First-principles data

Formula & Case & Theory & Remark & Result \\
\hline
dissociation of adsorbed SiHCl3 into adsorbed SiCl3 and H on F-covered, Si-terminated tetragonal WSi2(112) (14.5 F nm⁻²) & periodic surface cell of 1.24 square nanometres & RPBE//rev-vdW-DF2 & the surface itself rearranges; the layer rearranges into a lower form than its reference; the layer has a lower arrangement that the search missed; counts from the reactant's rearranged layer; may include a further rebuilding of the surface; the barrier may be too low, as DFT didn't follow the whole path; the reactant is unbound in this method, so this means little & transition-state energy relative to the adsorbed reactant 2.07 eV \\
surface reaction SiH2I2(ads) → SiHI2(ads) + H(ads) on NiSi(111) (Ni/Si termination, Ni precoverage 7.8 nm⁻²) & periodic surface cell of 1.16 square nanometres & rev-vdW-DF2 & this method missed its lab check on clean surfaces' barriers; the surface itself rearranges; an adsorbate has partly split; an adsorbed state may be short-lived; it may split as it lands; the path may rise further; only an estimate, as no saddle converged; further bonds break past the saddle; the top lies below the separated reactants or products & transition-state energy relative to the adsorbed reactant 0.01 eV \\
reaction AlH2(N(CH3)3)* → AlH(N(CH3)3)* + H* on Al-terminated D023-ZrAl3(110) & - & RPBE//rev-vdW-DF2 & - & transition-state energy relative to the adsorbed reactant 0.36 eV \\
*CH2CHCHCH2 → *CH2CHCHCH + *H over Ir(100) & - & r²SCAN+rVV10//rev-vdW-DF2 & the same calculation in rev-vdW-DF2 missed its lab check & transition-state energy relative to the adsorbed reactant 0.32 eV; energy of the activated complex relative to the reactant in the gas phase -3.15 eV \\
reaction RuF* → Ru* + F* on Ru/Si-terminated CsCl-type RuSi(110) precovered with 14.4 Ru per nm² & periodic surface cell of 0.97 square nanometres & RPBE//rev-vdW-DF2 & the surface itself rearranges; the program warned about an electronic state & transition-state energy relative to the adsorbed reactant 0.97 eV; activation barrier for the back reaction starting from separately adsorbed products 0.77 eV; coverage-induced shift of the transition-state energy from its clean-surface value, both relative to the gas phase -1.71 eV \\
the reaction N2H4* → 2 NH2* on Ru(0001) precovered with 2.0 tmm per nm² & 1.02 nm² cell, tmm: trimethylenemethane & RPBE//rev-vdW-DF2 & - & transition-state energy relative to the adsorbed reactant 0.29 eV; activation barrier for the back reaction starting from separately adsorbed products 2.10 eV; coverage-induced shift of the transition-state energy from its clean-surface value, both relative to the gas phase 0.51 eV \\
the reaction SiH3CH3* → SiH2CH3* + H* on Si-terminated IrSi(011) (axes b < a < c) precovered with 5.1 F per nm² & 1.57 nm² cell & optB88-vdW//rev-vdW-DF2 & the same calculation in rev-vdW-DF2 missed its lab check on clean surfaces' barriers; it may split as it lands & transition-state energy relative to the adsorbed reactant 0.15 eV \\
H2O* decomposition to OH* + H* over Rh(111) in the presence of coadsorbed ethylcyclopentadienyl (EtCp) at 1.9 nm⁻² & periodic surface cell of 1.57 square nanometres & r²SCAN+rVV10//rev-vdW-DF2 & the same calculation in rev-vdW-DF2 missed its lab check on clean surfaces' barriers; the slab's lower magnetic state isn't used & transition-state energy relative to the adsorbed reactant 0.71 eV; activation barrier for the back reaction starting from separately adsorbed products 0.96 eV; energy of the activated complex relative to the reactant in the gas phase 0.20 eV \\
the reaction HfH(Cp)* → HfH* + (Cp)* on Hf/N-terminated HfN(100) & - & r²SCAN+rVV10//rev-vdW-DF2 & the same calculation in rev-vdW-DF2 missed its lab check & transition-state energy relative to the adsorbed reactant 1.98 eV \\
the reaction CH3CH(CH3)O* → CH3CHCH3* + O* on Si/Ti-terminated C54-TiSi2(131) (axes a < b < c) & - & RPBE//rev-vdW-DF2 & - & transition-state energy relative to the adsorbed reactant 1.34 eV \\
reaction Cu(iPr-amd)* → Cu(CH3CH(CH2)NC(CH3)NCH(CH3)CH3)* + H* on Al-terminated θ-CuAl2(001) precovered with 2.7 CH3CH(CH2)CH3 per nm² & 1.83 nm² cell, iPr-amd: N,N'-diisopropylacetamidinate & RPBE//rev-vdW-DF2 & the surface itself rearranges; the layer rearranges into a lower form than its reference; counts from the reactant's rearranged layer; the search may have missed a lower arrangement of the layer & transition-state energy relative to the adsorbed reactant 1.90 eV \\
hydrogen transfer from adsorbed Si3H8 to the Si-terminated HfSi(210) surface (b < c < a setting) to form adsorbed SiH3SiHSiH3 & - & r²SCAN+rVV10//rev-vdW-DF2 & the same calculation in rev-vdW-DF2 missed its lab check; an adsorbate has partly split; the barrier may be too low, as DFT didn't follow the whole path & transition-state energy relative to the adsorbed reactant 0.76 eV \\
reaction Co(tmeda)Cl2* → Co(CH3N(CH2)CH2CH2N(CH3)CH3)Cl2* + H* on Si-terminated CoSi2(111) precovered with 8.1 Cl per nm² & 1.49 nm² cell, tmeda: tetramethylethylenediamine & RPBE//rev-vdW-DF2 & the surface itself rearranges; the barrier may be far too high, as the path may not begin at the reactant's lowest pose & transition-state energy relative to the adsorbed reactant 3.51 eV \\
dissociation of adsorbed SiBr2CH3 into adsorbed CH3 and SiBr2 on Si-terminated hexagonal MoSi2(10-11) & - & RPBE//rev-vdW-DF2 & only an estimate, as no saddle converged & transition-state energy relative to the adsorbed reactant 0.97 eV \\
BH3* → BH2* + H* on Mo(110) precovered with 2.7 N(CH3)2/nm² & periodic surface cell of 1.12 square nanometres & rev-vdW-DF2 & this method missed its lab check on clean surfaces' barriers & transition-state energy relative to the adsorbed reactant 0.29 eV; activation barrier for the back reaction starting from separately adsorbed products 0.56 eV; coverage-induced shift of the transition-state energy from its clean-surface value, both relative to the gas phase -0.15 eV \\
the reaction SiHI2* → SiI2* + H* on Sc/Si-terminated ScSi(010) (axes c < a < b) & - & rev-vdW-DF2 & this method missed its lab check; only an estimate, as no saddle converged; a reactant or product has no intact minimum; further bonds break past the saddle & transition-state energy relative to the adsorbed reactant 0.32 eV \\
COH* → CO* + H* on the Al-terminated NiAl(100) surface & - & optB88-vdW//rev-vdW-DF2 & the same calculation in rev-vdW-DF2 missed its lab check; only an estimate, as no saddle converged & transition-state energy relative to the adsorbed reactant 0.72 eV \\
surface reaction TaI(a) → Ta(a) + I(a) over Si-terminated TaSi2(10-12) precovered by Si at 15.7 per nm² & periodic surface cell of 1.53 square nanometres & r²SCAN+rVV10//rev-vdW-DF2 & the same calculation in rev-vdW-DF2 missed its lab check on clean surfaces' barriers; the surface itself rearranges; the layer rearranges into a lower form than its reference; counts from the reactant's rearranged layer; the top may be too high, as its layer is in a higher form than the reactant's; the layer is metastable & transition-state energy relative to the adsorbed reactant 0.98 eV \\
*CH3CH2OH → *CH2CH2OH + *H over Pt(111) & - & RPBE//rev-vdW-DF2 & the reactant is unbound in this method, so this means little & transition-state energy relative to the adsorbed reactant 1.04 eV \\
the reaction CH3NC(CH3)NCH* → CH2NC(CH3)NCH* + H* on Al/Ru-terminated RuAl(110) & - & RPBE//rev-vdW-DF2 & - & transition-state energy relative to the adsorbed reactant 0.95 eV \\
AlH2(CH3)(ads) → AlH2(ads) + CH3(ads) on Ni2Al3(10-11) with Al termination & - & optB88-vdW//rev-vdW-DF2 & the same calculation in rev-vdW-DF2 missed its lab check & transition-state energy relative to the adsorbed reactant 0.69 eV; energy of the activated complex relative to the reactant in the gas phase -1.60 eV \\
reaction Sc(Me-amd)Cp2* → Sc(CH3NC(CH3)NCH2)Cp2* + H* on Al/Sc-terminated Al3Sc(111) precovered with 15.3 Al per nm² & 2.03 nm² cell, Me-amd: N,N'-dimethylacetamidinate & rev-vdW-DF2 & this method missed its lab check on clean surfaces' barriers; the surface itself rearranges; the layer rearranges into a higher form than its reference, and a lower one may exist; only an estimate, as no saddle converged & transition-state energy relative to the adsorbed reactant 1.51 eV; energy of the activated complex relative to the reactant in the gas phase 0.54 eV \\
MoBr4* → MoBr3* + Br* elementary reaction on Si-terminated Mo3Si ((110) facet) with an Br precoverage of 7.4 per nm² & periodic surface cell of 1.35 square nanometres & rev-vdW-DF2 & this method missed its lab check on clean surfaces' barriers & transition-state energy relative to the adsorbed reactant 1.92 eV; energy of the activated complex relative to the reactant in the gas phase 1.48 eV \\
reaction AlH3(N(CH3)3)* → AlH2(N(CH3)3)* + H* on Al/Rh-terminated RhAl(110) precovered with 15.8 Rh per nm² & periodic surface cell of 1.01 square nanometres & RPBE//rev-vdW-DF2 & an adsorbed state may be short-lived; it may split as it lands & transition-state energy relative to the adsorbed reactant 0.06 eV \\